Computed values

When an O atom (bonded to 2 In and 1 Ga; 2.99 Å from the defect) at an O vacancy (charge 0; the missing O was bonded to 2 In and 2 Zn; nearest metals In at 1.5 Å, Zn at 2.3 Å, In at 2.3 Å, Zn at 3.3 Å and Ga at 3.4 Å) in low-density amorphous InGaZnO₄ (5.24 g/cm³) is calculated with r²SCAN (remark: not checked against measurements; a learned potential made the glass; with the core hole its sign may differ), the ΔEB(O 1s, initial state) with respect to the pristine-film O average is 0.12 eV and the initial-state chemical shift of the O 1s XPS binding energy from the same atom's defect-free value is 0.09 eV.